{"compound": "Ge(100) slab with Br surface coverage of 6.3 atoms per square nanometre, built from the bare p(2×2) surface with buckled dimers", "system": "surface area of 1.28 nm² per cell", "method": "r²SCAN+rVV10", "remark": "from a provisional projection", "avg. ICOHP (Ge–Ge back bonds, intact), before modification, surface Ge binding 1 added Br [eV]": -4.86, "avg. ICOHP (Ge–Ge back bonds, intact), after modification, surface Ge bound to 1 added Br [eV]": -4.97}